Calculated properties

Q: What does rev-vdW-DF2 give for Co(iPr-amd)2 adsorbed on Co/Si-terminated CoSi(100) precovered with 1.9 N(CH3)2 per nm² (1.56 nm² cell, iPr-amd: N,N'-diisopropylacetamidinate) (remark: close to its periodic image, so may depend on the cell's size)?
A: The r_max(Co–N), adsorbate-internal bonds is 2.28 Å.